Calculated properties

MS0 gives NaLaS2 (R-3m) an enthalpy of formation of -2.0 eV atom⁻¹.
LDA predicts that α-F2Pb has an enthalpy of formation of -2.5 eV atom⁻¹. Experiment gives F2Pb (Pnma) a formation enthalpy of -664 kJ/mol (orthorhombic).
r2SCAN predicts that LaTiN2 (P4/mmm) has an enthalpy of formation of -1.5 eV atom⁻¹.
PET-OMat-S (machine-learned potential) gives Rh4W (I4/m, tetragonal) an enthalpy of formation of -0.2 eV atom⁻¹.